First-principles data

Compound & Space group & Functional & Permittivity at 633 nm (ε1) & Permittivity at 633 nm (ε2) \\
\hline
NiRhCu$_{6}$ & P4/mmm, No. 123 & r²SCAN & -6.6 & 18 \\
PrNiIn & P$\bar{6}$2m, No. 189 & r²SCAN & 0.00 & 26 \\